{"formula": "LiBr3·2H2O", "sg": "P1", "xc": "r2SCAN+rVV10", "static dielectric constant": 10}
{"formula": "ThCoSi", "sg": "I41md", "xc": "DFT (r2SCAN)", "formation energy [eV/atom]": -0.6}
{"formula": "LaThP2", "sg": "R-3m", "xc": "DFT (r2SCAN)", "phonon-limited resistivity at 300 K [μΩ cm]": 17}
{"formula": "orthorhombic Sr2Si", "xc": "hybrid DFT (HSE06)", "calculated band gap [eV]": 0.8}
{"formula": "KTlTe2", "sg": "P63/mmc", "xc": "r2SCAN+rVV10", "lowest optical vibration [cm⁻¹]": 29, "highest vibration at Γ, with the longitudinal shift [cm⁻¹]": 190}
{"formula": "CuHgSCl", "sg": "Pmc21", "xc": "r2SCAN+D4", "holes' least distance to the next band, among the states near their edge [eV]": 0.00, "hole mass in the lightest direction [mₑ]": 0.44, "hole mass in the heaviest direction [mₑ]": 42.11, "holes' distance to the next band at their edge [eV]": 0.03, "ratio of the heaviest to the lightest hole mass within the layers": 11.4, "hole mass in the lightest direction within the layers [mₑ]": 0.44}
{"formula": "Hg6(PF6)Te4F3", "sg": "P1", "xc": "hybrid DFT (HSE06)", "calculated band gap [eV]": 3.4}
{"formula": "CsTi2OTe2", "sg": "P4/mmm", "xc": "r2SCAN+rVV10", "largest atomic moment [μB]": 0.65, "magnetisation [T]": 0.00, "size of the spin polarisation at Fermi level [%]": 0.0, "lead of parallel spins over the best other order [meV per magnetic atom]": -43}